Calculated properties

crystal & space group & system & functional & remark & isotropic ⁶⁷Zn hyperfine coupling a [MHz] & axial ⁶⁷Zn hyperfine coupling b (A∥ = a + 2b) [MHz] \\
\hline
wurtzite ZnO & P63mc & Ag on Zn's site next to a vacancy of O, charge +2, spin 1/2, about Cs symmetry, nucleus: Zn with 4 O at 1.96 to 1.98 Å, 3.52 Å from the atom with the most spin & DD-PBE0 on HSE06 geometries & the isotropic part lacks core polarization & -5.67 & 1.00 \\
InGaZnO4 & P2/m & Tc on Ga's site, Ga and Zn ordered in rows, charge 0, spin 2, about Cs symmetry, nucleus: Zn with 4 O at 1.97 to 2.03 Å, 3.14 Å from the atom with the most spin, mean of 2 alike & DD-PBE0 on HSE06 geometries & the isotropic part lacks core polarization & 2.54 & 0.16 \\